Compound, System, Method, Remark, Result
SiO2 on Si(001) under 1.5% biaxial tension, "Si dangling bond (backed by three Si, a centre of the Pb family) near the interface, d_int = 0.9 Å (in Si, from interface #1)", HSE06, one site in one model, "net spin moment (charge state +1) 0.00 μB; length of the Si atom's shortest bond, to Si (charge state +1) 2.293 Å; intrinsic atomic orbital (IAO) charge of the Si atom (charge state +1) 0.17 e"
N dangling bond (backed by two Si) near the interface of SiO2 on Si3N4 (model 2), "in the amorphous Si3N4, 5.1 Å away from interface 1", HSE06, one site in one model, "net spin moment (charge state +1) 0.00 μB; length of the N atom's shortest bond, to N (charge state +1) 1.55 Å; intrinsic atomic orbital (IAO) charge of the N atom (charge state +1) -0.76 e"
Cd substituting for W in free-standing monolayer 2H-WSe2, -, HSE06, "the spin is unsure; such sites, shapes and spins missed their lab check", net spin moment (charge 0) 2 μB; net spin moment (charge -1) 3 μB; net spin moment (charge -2) 2 μB
O_i near the a-Al2O3/a-InGaZnO4 interface, "5.3 Å into the amorphous InGaZnO4 from interface 2, bonded to 1 Ga + 1 O + 1 Zn at charge +2, bonded to 1 Ga + 2 In at charge -2", HSE06, one site in one model, "net spin moment (charge state -1) 1 μB; length of the O atom's shortest bond, to Ga (charge state -1) 1.948 Å; intrinsic atomic orbital (IAO) charge of the O atom (charge state -1) -0.62 e; largest Hirshfeld spin of one atom, on O (charge state -1) 0.55 μB"